First-principles data

At the G0W0@ωB97X-D3(BJ)//ωB97X-D3(BJ) level, gaseous BMe2(NSi2H6) (name: (disilylamino)dimethylborane) (remark: not checked against measurements) shows a binding energy of occupied level 15, counted from the highest, with levels of like energy grouped of 22.2 eV, a binding energy of occupied level 16, counted from the highest, with levels of like energy grouped of 22.9 eV and a binding energy of occupied level 17, counted from the highest, with levels of like energy grouped of 26.2 eV.